Computed values

Ag2Ca2La [P4/mbm] / r2SCAN / bare plasma frequency ωpl: 2.61 eV / vF,rms: 3.51 ×10⁵ m/s / bulk resistivity × electron mean free path: 28.2 ×10⁻¹⁶ Ω m² / minimum unscreened plasma frequency: 2.16 eV / maximum plasma frequency: 3.35 eV / electrical resistivity times electron mean free path (ρ·λ) for transport along the best axis: 18.7 ×10⁻¹⁶ Ω m²
GaRh2Y5 [I4/mcm] / r2SCAN / bare plasma frequency ωpl: 2.36 eV / vF,rms: 2.56 ×10⁵ m/s / bulk resistivity × electron mean free path: 24.3 ×10⁻¹⁶ Ω m² / minimum unscreened plasma frequency: 2.20 eV / maximum plasma frequency: 2.65 eV / electrical resistivity times electron mean free path (ρ·λ) for transport along the best axis: 19.4 ×10⁻¹⁶ Ω m²